Calculated properties

LiSbO3 (space group R3c, #161) by HSE06 => calculated band gap 3.78 eV
MgGe3Te4 (space group Cm) by r²SCAN+rVV10 => volume 26.8 Å³ per atom
K4Pd2PoSe2S (space group Cm, #8) by vdW-DF-cx => volume 27.8 Å³ per atom
Sc2MgB6 (space group Pmma, #51) by phonons alone in r²SCAN, at 300 K => mean free path of electrons at 300 K in r2SCAN, with any correction for spin-orbit coupling 9.9 nm, phonon-limited resistivity at 300 K 17.58 μΩ cm
AlRhO3 (space group R3m, #160) by HSE06 => volume 9.7 Å³ per atom
TlCu3S2 (space group Pbcn, #60) by r²SCAN's bands fitted to HSE06's (with spin-orbit coupling) => band gap of the bands used, in HSE06 with spin-orbit coupling 0.70 eV
Co4Al2O9 (space group P-3c1) by r2SCAN => volume 8.5 Å³ per atom
Zr2TiB6 (space group Pbam, #55) by r2SCAN => bulk modulus 237 GPa